At the PET-OMAD-S (machine-learned potential) level, KBeP (P6_3/mmc) (remark: without LO-TO splitting) shows a highest zone-center phonon frequency of 603 cm-1.

At the MACE-MPA-0 (machine-learned potential) level, SrCu2O3 (Pmmn) ([001] axis strained uniaxially by -1%) (remark: without LO-TO splitting) shows a highest zone-center phonon frequency of 560 cm-1.